We ran r2SCAN on tetragonal Al1 Ir3 Sc4 [P4/mmm, No. 123] and found that its absorption of a small sphere in water (400 to 700 nm) is 18 μm²/μm³ and its absorption of a small sphere in water (700 to 1350 nm) is 4.8 μm²/μm³.